compound & case & functional & remark & result \\
\hline
aminated monoclinic HfO2(001), with 3.8 bridging NH2 and 3.8 bridging OH per nm² & N atom (in C8H25N4Sn; bonded to 2 C and Sn, and to Hf of the surface) of reacted Sn(NMe2)4 (turned into C8H25N4Sn (with H from the slab, on Hf and N)), coverage 0.95 per nm² & PBEsol ΔSCF on r²SCAN+rVV10 geometries & its lab check passed, but had no case like this; the surface is metastable, as it has a lower form; other products may be lower & N 1s binding energy (referenced to the vacuum level of the adsorbate-free surface, calibrated to one measured line) 402.53 eV \\
ZrO2 on Al2O3 (both amorphous) & Zr atom (bonded to 5 O at 2.01 to 2.12 Å; 3.6 Å from the defect's centre; 0.8 Å into the amorphous ZrO2 from the interface) at an O vacancy (charge +2; 4.1 Å into the amorphous ZrO2 from the interface) in a stack & r²SCAN ΔSCF on HSE06 geometries & atoms' shifts narrowly missed their lab check; one small model of the interface; includes a wider rearrangement of the stack & Zr 3d core-level shift relative to the same atom in the defect-free structure 0.64 eV \\